At the LDA level, MgCu2SnTe4 [P-42m] shows a frequency of the lowest Γ-point optical mode (negative values denote imaginary frequencies) of 41.41 1/cm.